Task: estimate the DD-r²SCAN result for the Si$_\text{N}$–O$_\text{i}$ pair in β-Si$_3$N$_4$ (#176) (ground-state configuration in each charge state) (remark: not checked against measurements).
Answer: lowest principal value of the elastic dipole (positive if it expands the crystal) (charge -1, Fermi level at the valence band top) 21.2 eV, middle principal value of the elastic dipole (positive if it expands the crystal) (charge -1, Fermi level at the valence band top) 24.4 eV and highest principal value of the elastic dipole (positive if it expands the crystal) (charge -1, Fermi level at the valence band top) 36.1 eV

Q: What does r²SCAN-D4//ωB97X-D3(BJ) give for the gas-phase silylation reaction Si(OCH$_3$)$_4$ + SiH$_4$ → CH$_3$OSi(OCH$_3$)(SiH$_3$)OCH$_3$ + CH$_3$OH (remark: not checked against measurements)?
A: The activation enthalpy at 298 K (from separated reactants, singlet path) is 240.2 kJ/mol.

Task: estimate the harmonic transition-state theory on RPBE//rev-vdW-DF2 result for cyclo[CH(O)CHCHCHCHCH]* → CHCHCHCHCHCHO* on Rh(111).
Answer: log10 of the forward rate constant in s⁻¹ (200 °C) 4.1, log10 of the forward rate constant in s⁻¹ (300 °C) 5.7, log10 of the forward rate constant in s⁻¹ (400 °C) 6.9 and log10 of the backward rate constant in s⁻¹ (300 °C) 5.1

Q: What does harmonic transition-state theory on rev-vdW-DF2 give for the reaction Ru(cymene)(chd)* + O* → Ru(cymene)* + cyclo[CH(O)CH2CH2CHCHCH]* on Ru(10-15) (chd: 1,3-cyclohexadiene, cymene: p-cymene) (remark: this method missed its lab check on barriers; the barrier may be far too high, as the path may not begin at the reactant's lowest pose)?
A: The log10 of the forward rate constant in s⁻¹ (200 °C, per site at unit coverages) is -16.8, the log10 of the forward rate constant in s⁻¹ (300 °C, per site at unit coverages) is -11.5, the log10 of the forward rate constant in s⁻¹ (400 °C, per site at unit coverages) is -7.8 and the log10 of the backward rate constant in s⁻¹ (300 °C, per site at unit coverages) is -5.2.

Q: What does ωB97M-V//ωB97X-D3(BJ) give for gaseous RuH(CO)2 (name: dicarbonylhydridoruthenium) (remark: not checked against measurements; unsure, as CCSD(T) disagrees)?
A: The adiabatic electron affinity is 1.52 eV.

Task: estimate the DFT-r2SCAN result for Si (Fd-3m) substitutionally doped with 1.5×10²¹ cm⁻³ Al (3.12 at.%) (periodically doped with neutral impurities, r2SCAN cell parameters from before doping, excluding SOC) (remark: the same calculation in HSE06 missed its lab check).
Answer: calculated change in the band gap on doping (between the host-like band edges) -0.098 eV

Q: What does RPBE//r²SCAN+rVV10 give for the reaction C2H4(g) → C2H4* (addition to dangling bonds; one C atom bonds to each site) at the two atoms of one dimer (bare Ge and bare Ge) on otherwise hydrogen-covered silicon (001)-(2×1) surface (slab model with a 2.36 nm² lateral cell) (remark: r2SCAN+rVV10 missed its lab check on barriers)?
A: The activation barrier (from the adsorbed state) is 0.26 eV, the transition-state energy (relative to the separated reactants) is 0.18 eV and the reverse barrier is 0.97 eV.

Q: What does r²SCAN+rVV10 give for an extra O atom on the surface of free-standing puckered monolayer SnSe (remark: the same atoms are lower as another defect; depends on the cell's size; not checked against measurements)?
A: The binding energy of the free neutral atom to the sheet (positive if bound) is 3.71 eV.

Q: What does LAK on r²SCAN geometries give for a Zn atom (neighbours O at 1.94, 1.97, 2.00 and 2.45 Å; H at 1.66 Å; nearest metal Zn at 2.68 Å; 1.66 Å from the defect) at interstitial H (charge 0; as H on metal; nearest metals Zn at 1.7 Å, In at 2.2 Å, Zn at 2.3 Å, In at 2.6 Å and Zn at 2.9 Å) in amorphous In-Zn mixed oxide with a molar In-to-Zn ratio of 1:1 (remark: a learned potential made the glass; the structure isn't a minimum in HSE06; the isotropic part lacks core polarization; this form is never the stable one in HSE06)?
A: The isotropic ⁶⁷Zn hyperfine coupling is -31.8 MHz, the principal ⁶⁷Zn hyperfine value (smallest in size) is -13.4 MHz, the principal ⁶⁷Zn hyperfine value (middle in size) is -30.6 MHz and the principal ⁶⁷Zn hyperfine value (largest in size) is -51.3 MHz.

Q: What does DFT-r2SCAN give for the nitrogen-on-oxygen substitutional defect in Ga$_2$O$_3$ (amorphous) (site: O, original bonds: O–Ga 1.82 Å, O–Ga 1.84 Å, O–Ga 1.89 Å) (remark: a learned potential made the glass; not checked against measurements, and a related check on crystals missed; a single hole may be bound too weakly; one site in one model)?
A: The transition level below conduction band (+1/0) is 0.87 eV, the transition level below conduction band (0/-1) is 1.11 eV, the transition level above valence band (+1/0) is 1.42 eV and the transition level above valence band (0/-1) is 1.18 eV.

Task: estimate the PBE0-D3(BJ)/SMD//B3LYP-D4 result for the acidic hydrolysis of Si(OCH$_3$)$_2$(CH$_2$CH$_2$CH$_3$)-OCH$_3$ at the Si-O bond by H$_3$O⁺ in aqueous solution (3 additional explicit H₂O, etchant at 1 mol L⁻¹, associative reaction path) (remark: this method missed its lab check; probably too high, as the hydronium must stay beside the bond).
Answer: Gibbs energy of the reactant complex relative to the separated reactants (25 °C) 15.0 kJ/mol, Gibbs energy of the first transition state relative to the separated reactants (Si-O forms, 25 °C) 90.3 kJ/mol, Gibbs energy of the intermediate relative to the separated reactants (adduct, 25 °C) 75.5 kJ/mol, Gibbs energy of the second transition state relative to the separated reactants (Si-O breaks and H transfer, 25 °C) 78.6 kJ/mol and Gibbs energy of the product complex relative to the separated reactants (25 °C) 18.7 kJ/mol

Task: estimate the ωB97M-V//ωB97X-D3(BJ) result for gaseous Mo(cod) (name: (1,5-cyclooctadiene)molybdenum) (remark: not checked against measurements; spin-contaminated).
Answer: vertical electron affinity 0.44 eV

Q: What does harmonic transition-state theory on optB88-vdW//rev-vdW-DF2 give for the reaction SiF* → F* + Si* on Si/Ti-terminated Ti5Si3(0001) (remark: the same calculation in rev-vdW-DF2 missed its lab check on barriers; the program warned about an electronic state)?
A: The log10 of the forward rate constant in s⁻¹ (200 °C) is 11.3, the log10 of the forward rate constant in s⁻¹ (300 °C) is 11.5, the log10 of the forward rate constant in s⁻¹ (400 °C) is 11.6 and the log10 of the backward rate constant in s⁻¹ (300 °C, per site at unit coverages) is 1.1.

Q: What does r²SCAN on r²SCAN+rVV10 geometries give for a vacuum-separated HfO$_2$ (110) slab containing 6 cation planes and constructed from the tetragonal structure (space group P42/nmc) (2×1 slab supercell, both faces clean, symmetry constraints on, (hkl) in the 3.6 × 3.6 × 5.2 Å setting) (remark: not checked against measurements; keeps its phase only while its symmetry is held)?
A: The surface energy (mean of both faces) is 2.0 J/m2, the energy relative to the bulk monoclinic (P21/c) phase is 688.4 meV per cation and the magnitude of the difference between its faces' vacuum levels is 0.00 eV.

Task: estimate the PBE0-D3(BJ)//ωB97X-D3(BJ) result for O-atom loss on electron ionization of gaseous SO$_2$Br$_2$ (products: SOBr$_2$⁺ + O + 2 e⁻) (remark: not checked against measurements).
Answer: thermochemical threshold energy at 0 K 14.05 eV

Q: What does r²SCAN+rVV10//rev-vdW-DF2 give for the decomposition of chemisorbed or physisorbed Al(CH$_3$)$_2$Cl to surface-bound Al(CH$_3$)$_2$ and Cl on Al/Ni-terminated NiAl(110) (remark: this method puts whole depositions too far uphill)?
A: The reaction energy (each species adsorbed separately) is 0.05 eV.

Q: What does HISS give for a germanium dangling bond back-bonded to three germanium atoms near the interface of SiO$_2$ with Ge(001) (0.7 Å into the Ge from interface 1, total charge +1, reaction: Ge-H + H in a bond of the channel → bare Ge + H2) (remark: one path at one site in one model; not checked against measurements)?
A: The forward barrier is 0.99 eV, the reverse barrier is 0.84 eV and the reaction energy (final less initial state) is 0.15 eV.

Q: What does r²SCAN+rVV10 give for the reaction SiMe3* → SiMe2* + Me* (further dissociation; following SiMe3(NMe2) → SiMe3* + NMe2*; the grafted Si is bonded to three Cu of the surface) on bare Cu(111) (0.88 nm² cell)?
A: The Bader charge of the reacting Cu atom at the transition state is 0.08 e, the Bader charge of the reacting Si atom at the transition state is 1.77 e and the Bader charge of the reacting C atom at the transition state is -0.33 e.

Q: What does ωB97M-V//r²SCAN+rVV10 give for the reaction O-H* + SiMe3(NEt2) → O-SiMe2(NEt2)* + CH4 (first ligand exchange) on amorphous SiO2 with 4.1 OH per nm² (1.45 nm² cell) (remark: not checked against measurements; one patch of a glass that a learned potential made)?
A: The adsorption energy before reaction (negative if bound) is -1.05 eV, the reaction energy (from the separated reactants to the separated products) is -1.80 eV, the reaction energy (from the separated reactants to the separated products, at the best site found) is -2.11 eV, the reaction energy (from the separated reactants to the adsorbed products, before desorption) is -2.00 eV and the desorption energy of the gaseous product is 0.20 eV.

Q: What does ωB97M-V//PBE0-D3(BJ) give for the gas-phase reaction AsMe2(OEt) → AsMe2 + OEt (remark: not checked against measurements)?
A: The bond dissociation enthalpy at 298 K is 293.9 kJ/mol, the Gibbs energy of reaction at 298 K and 1 bar is 238 kJ/mol, the Gibbs energy of reaction at 500 K and 1 bar is 199 kJ/mol and the Gibbs energy of reaction at 700 K and 1 bar is 160 kJ/mol.

Task: estimate the B2GP-PLYP-D3(BJ)//ωB97X-D3(BJ) result for the gas-phase dissociative ionization e⁻ + Si(OH)(OtBu)3 → Si(OH)(OtBu)2 + OtBu⁺ (rearranged) + 2 e⁻ (remark: not checked against measurements).
Answer: thermochemical threshold energy at 0 K 11.26 eV

Q: What does ωB97M-V//ωB97X-D3(BJ) give for the gas-phase dissociative ionization e⁻ + AlH(OSiH3) → Al(OSiH3)⁺ + H + 2 e⁻ (remark: not checked against measurements)?
A: The thermochemical threshold energy at 0 K is 10.27 eV.

Task: estimate the DFT-r2SCAN result for a V$_\text{N}$ center in sinoite (Si$_2$N$_2$O) (charge +1, atom: Si with 1 O at 1.61 Å and 2 N at 1.71 to 1.72 Å, 1.7 Å from the defect) (remark: the vacancy's electrons may be shared out unevenly).
Answer: Bader charge of Si (ground state) 2.46 e and change in the Bader charge of Si (from the perfect crystal) -0.67 e

Task: estimate the r²SCAN+rVV10//rev-vdW-DF2 result for *CH$_2$CNHCH$_2$ → *CH$_2$CNHCH + *H over Co(0001) (remark: not checked against measurements).
Answer: reaction energy (each species adsorbed separately) -0.13 eV

Task: estimate the ωB97M-V without VV10//ωB97X-D3(BJ) result for gaseous Se(OEt) (name: ethoxoselenium) (remark: not checked against measurements).
Answer: mean static electronic polarizability 8.76 Å³

Q: What does DFT (LDA) give for P42/nmc Hf$_{0.5}$Zr$_{0.5}$O$_2$ containing 1.56% uncompensated V_O per O site (lattice-matched to the polar phase's (111) plane under -2% biaxial strain, own minimum-energy orientation, cation disorder from a single Hf$_{16}$Zr$_{16}$O$_{63}$ SQS) (remark: not checked against measurements; the tetragonal cell is distorted, and is tetragonal only on average)?
A: The shortest edge of the pseudocubic cell is 5.059 Å, the middle edge of the pseudocubic cell is 5.060 Å and the longest edge of the pseudocubic cell is 5.176 Å.

Q: What does DFT-r2SCAN give for an excess Mg atom dissolved in P-doped SiO2 glass with P:Si of 1:8 (q = +1, E$_F$ = E$_g$/2 above the VBM, average of the lowest-energy sites of all cells) (remark: not checked against measurements; the glass is a bond-switching model; an electronic state is unsure)?
A: The solution energy (against bulk Mg) is -0.29 eV and the solution energy (against a free Mg atom) is -2.00 eV.

Task: estimate the r²SCAN+rVV10//rev-vdW-DF2 result for Al(N(CH3)2)2(Me-amd) adsorbed on Al-terminated RuAl(100) (Me-amd: N,N'-dimethylacetamidinate) (remark: the same calculation in rev-vdW-DF2 missed its lab check on binding energies).
Answer: harmonic free energy of adsorption at 10 Pa (200 °C) -1.02 eV, harmonic free energy of adsorption at 10 Pa (300 °C) -0.62 eV and harmonic free energy of adsorption at 10 Pa (400 °C) -0.22 eV

Task: estimate the DFT-r2SCAN result for La- and F-doped o-HfO$_2$ (Pca2₁), La on 6.25% of cation sites and F on 3.12% of anion sites (mechanically free, single SQS configuration Hf$_{30}$La$_2$O$_{62}$F$_2$, uniform polarization flip, spacer layers turn polar and polar layers turn into spacers) (remark: the same calculation in r2SCAN+rVV10 missed its lab check; real films switch at far lower fields).
Answer: intrinsic coercive field from the path's steepest slope (forward) 16.2 MV/cm and intrinsic coercive field from the path's steepest slope (backward) 8.8 MV/cm

Q: What does a collision-limit estimate on r²SCAN-D4//PBE0-D3(BJ) with Lindemann falloff give for the gas-phase reaction WO2Cl2 → WO2Cl + Cl (remark: not checked against measurements)?
A: The log10 of an upper bound on the rate constant in s⁻¹ (300 °C, in 100 Pa of N2) is -25.0.

Task: estimate the DFT-HSE06 result for wurtzite-type AlN with strontium substituted on 4.17% and silicon on 4.17% of the cation sites (σ = 0, monodomain, single SQS configuration, Al$_{44}$Sr$_2$Si$_2$N$_{48}$) (remark: not checked against measurements).
Answer: elastic constant C11 372 GPa, elastic constant C12 136 GPa, elastic constant C13 110 GPa, elastic constant C33 359 GPa and elastic constant C44 111 GPa

Q: What does B3LYP-D4/C-PCM with no outer waters give for [Ta(C$_2$H$_2$O$_3$)(OH)$_3$(H$_2$O)] dissolved in water (distorted octahedral, singlet, ligand bound by 1 alcohol O and 1 carboxyl O; ligand, in any protonation state: glycolate)?
A: The O-H bond length of the most positive H is 0.972 Å, the zero-point energy is 282.2 kJ/mol and the coordination number of Ta is 6.